{"formula": "GaMoRu2", "sg": "Fm-3m", "xc": "GGA-PBE", "volume [Å³/atom]": 14.4}